DFT (PBEsol) predicts that randomly placed Mo atoms on Al sites in Al1 Ru1 (space group Pm-3m, No. 221) (concentration 12% on the aluminum sublattice, 6.1 per 100 sites overall) has a typical Mo–Mo NN distance of 3.85 angstrom, a typical separation of Mo from its nearest Al neighbour of 2.96 angstrom, a typical separation of Mo from its nearest Ru neighbour of 2.53 angstrom, a typical Al–Al NN distance of 2.96 angstrom, a typical separation of Al from its nearest Ru neighbour of 2.57 angstrom and a typical Ru–Ru NN distance of 2.97 angstrom.

DFT (PBEsol) gives randomly placed Si atoms on Mo sites in MoSi2 (space group I4/mmm) (5.8 per 100 lattice sites, or 17% of the Mo sites) a typical Mo–Mo NN distance of 3.17 angstrom, a typical separation of Mo from its nearest Si neighbour of 2.57 angstrom and a typical Si–Si NN distance of 2.53 angstrom.